Crystal; Space group; Case; Theory; Remark; Isotropic ¹⁷O hyperfine coupling a [MHz]; Axial ¹⁷O hyperfine coupling b (A∥ = a + 2b) [MHz]; Quadrupole coupling eQVzz/h of ¹⁷O [MHz]; Field-gradient asymmetry η; Net spin on the atom (in its Voronoi cell) [electrons]; Net s spin on the atom (in its PAW sphere) [electrons]
o-hafnia; Pca2_1; O-site C adjacent to Hf-site Ti (C_O–Ti_Hf), charge +1, spin 1/2, on the O site with 3 Hf at a mean 2.10 Å, about C1 symmetry, nucleus: O with 2 Hf at 2.03 to 2.08 Å and 1 Ti at 2.17 Å, 2.78 Å from the atom with the most spin; HSE06 hybrid DFT; "this charge is never the stable one; the electron may be partly the host's own"; -7.46; -3.39; -1.80; 0.86; 0.023; 0.001